Simulation summary

TM predicts that φ-AgIn2 (-4.5% (110) biaxial strain, out-of-plane dimension fixed) has a density of states within about 0.2 eV of the Fermi level of 0.355 states/eV per atom, an energy relative to the unstrained cell of 46.30 meV/atom and a mean in-plane stress, positive in tension of -8.859 GPa.
rSCAN gives Cd3Pd (space group I4/mmm) a density of states within about 0.2 eV of the Fermi level of 0.299 states/eV per atom and a mean Fermi velocity of 10.67 10⁵ m/s.
HSE06 hybrid DFT predicts that MoO2I2 (space group C2/c) (at 6 GPa) has a density of states within about 0.2 eV of the Fermi level of 0.067 states/eV per atom.
WC gives Sc2Sn (space group P63/mmc, no. 194) (at the lattice parameters of Ti2Sn) a density of states within about 0.2 eV of the Fermi level of 1.256 states/eV per atom.
DFT-LDA predicts that NiPdReSe6 (space group P312, no. 149) has a density of states within about 0.2 eV of the Fermi level of 0.786 states/eV per atom.
DFT-LDA predicts that Mo2V3 (space group I4/mmm, no. 139) has a density of states within about 0.2 eV of the Fermi level of 0.987 states/eV per atom.
GGA-PBEsol predicts that Ga2NSb (space group Pmc21, no. 26) (P = 8 GPa) has a density of states within about 0.2 eV of the Fermi level of 0.229 states/eV per atom.
HSE06 hybrid DFT predicts that CTa2Zr (space group Cmmm, no. 65) (biaxial ε∥ = +1%, (001) plane) has a density of states within about 0.2 eV of the Fermi level of 0.501 states/eV per atom, a mean Fermi velocity of 4.189 10⁵ m/s, an energy relative to the unstrained cell of 4.536 meV/atom and a mean in-plane stress, positive in tension of 4.415 GPa.
rev-vdW-DF2 gives Nb3Ta2Zr (space group P4/mmm, no. 123) a density of states within about 0.2 eV of the Fermi level of 1.548 states/eV per atom.
mBEEF gives Ge2Ta (space group I4/mmm, no. 139) a density of states within about 0.2 eV of the Fermi level of 0.268 states/eV per atom and a mean Fermi velocity of 8.010 10⁵ m/s.
r2SCAN meta-GGA gives Fe5Ru (space group Cmmm, no. 65) a density of states within about 0.2 eV of the Fermi level of 0.859 states/eV per atom, a spin polarisation near the Fermi level of -25.53 % and a largest spin moment on one atom of 2.913 μB.
WC gives BPt2 (space group P63/mmc, no. 194) a density of states within about 0.2 eV of the Fermi level of 0.574 states/eV per atom.
DFT-LDA gives cubic perovskite BaNbO3 (space group Pm-3m, no. 221) (P = 15 GPa) a density of states within about 0.2 eV of the Fermi level of 0.217 states/eV per atom, a shear modulus (Hill average) of 114.8 GPa, a Young's modulus (Hill average) of 300.9 GPa, an elastic constant C11 of 507.5 GPa, an elastic constant C12 of 143.9 GPa and an elastic constant C44 of 83.61 GPa.
HSE06 hybrid DFT predicts that beta-AlCo has a density of states within about 0.2 eV of the Fermi level of 0.200 states/eV per atom and a mean Fermi velocity of 3.567 10⁵ m/s.
MS-PBEl gives RuV3 (space group Immm, no. 71) (at the lattice parameters of Nb3Ru) a density of states within about 0.2 eV of the Fermi level of 0.845 states/eV per atom and a mean Fermi velocity of 3.229 10⁵ m/s.
rVV10 gives SSeZr2 (space group Imma, no. 74) a density of states within about 0.2 eV of the Fermi level of 0.750 states/eV per atom.
HISS+SOC predicts that CGaTa2 MAX phase has a density of states within about 0.2 eV of the Fermi level of 0.321 states/eV per atom.
PBEsol+D3(BJ) gives As4CdPb2Zn (space group I-4, no. 82) (at the lattice parameters of MgZnPb2As4) a density of states within about 0.2 eV of the Fermi level of 0.076 states/eV per atom.
HSE06 hybrid DFT predicts that Fe2Ge2LaSi4Y (space group Amm2, no. 38) (at the lattice parameters of LaYRu2Ge2Si4) has a density of states within about 0.2 eV of the Fermi level of 0.324 states/eV per atom.
HSE06 hybrid DFT predicts that TaMo2N (space group Cmmm) has a density of states within about 0.2 eV of the Fermi level of 0.465 states/eV per atom and a mean Fermi velocity of 5.500 10⁵ m/s.
r2SCAN meta-GGA gives BC2In2 (space group I4/mmm, no. 139) a density of states within about 0.2 eV of the Fermi level of 0.122 states/eV per atom.
r2SCAN+SOC predicts that AgHfIn (space group P63/mmc, no. 194) (at the lattice parameters of HfPdIn) has a density of states within about 0.2 eV of the Fermi level of 0.612 states/eV per atom.
GGA-PBEsol predicts that Nb5Ta (space group Cmmm, no. 65) has a density of states within about 0.2 eV of the Fermi level of 1.438 states/eV per atom, a shear modulus (Hill average) of 38.45 GPa, a Young's modulus (Hill average) of 108.0 GPa, a Drude plasma energy (mean over directions) of 8.441 eV, a resistivity times mean free path, ρλ (mean over directions) of 4.318 10⁻¹⁶ Ω m² and a Poisson's ratio (Hill average) of 0.404.
r2SCAN meta-GGA predicts that HfMoTiZn (space group P4mm, no. 99) has a density of states within about 0.2 eV of the Fermi level of 0.864 states/eV per atom, a mean Fermi velocity of 3.519 10⁵ m/s, a Drude plasma energy (mean over directions) of 4.520 eV, a Drude plasma energy (in the basal plane) of 4.893 eV, a Drude plasma energy (along c) of 3.661 eV and a resistivity times mean free path, ρλ (mean over directions) of 9.925 10⁻¹⁶ Ω m².
PBEsol+SOC predicts that Mg2Ti3 (space group R-3m, no. 166) has a density of states within about 0.2 eV of the Fermi level of 1.308 states/eV per atom, a largest spin moment on one atom of 0.717 μB and a largest orbital moment on one atom, in size of 0.014 μB.
r2SCAN meta-GGA predicts that TiHfNbC3 (space group Imm2) has a density of states within about 0.2 eV of the Fermi level of 0.260 states/eV per atom, a Drude plasma energy (mean over directions) of 5.313 eV and a resistivity times mean free path, ρλ (mean over directions) of 11.95 10⁻¹⁶ Ω m².
HISS+SOC predicts that Lu2AsBi (space group R-3m) (on the lattice of La2AsBi) has a density of states within about 0.2 eV of the Fermi level of 0.082 states/eV per atom.
DFT-LDA gives MoN (space group P-62m, no. 189) a density of states within about 0.2 eV of the Fermi level of 0.842 states/eV per atom.
HISS predicts that B2Ni (space group Pmmn, no. 59) has a density of states within about 0.2 eV of the Fermi level of 0.188 states/eV per atom.
GGA-PBEsol predicts that LiO8 (space group Cm) (+3% shear strain between [010] and [100]) has a density of states within about 0.2 eV of the Fermi level of 0.290 states/eV per atom, an energy relative to the unstrained cell of 0.557 meV/atom and a shear stress of 0.702 GPa.
GGA-PBEsol gives GaMgNi2 (space group P4/mmm, no. 123) a density of states within about 0.2 eV of the Fermi level of 0.555 states/eV per atom, a mean Fermi velocity of 4.613 10⁵ m/s, a shear modulus (Hill average) of 53.56 GPa, a Young's modulus (Hill average) of 141.9 GPa, an elastic constant C11 of 210.8 GPa and an elastic constant C12 of 73.27 GPa.
WC predicts that AgPdY2 (space group Fm-3m, no. 225) has a density of states within about 0.2 eV of the Fermi level of 0.718 states/eV per atom and a mean Fermi velocity of 5.124 10⁵ m/s.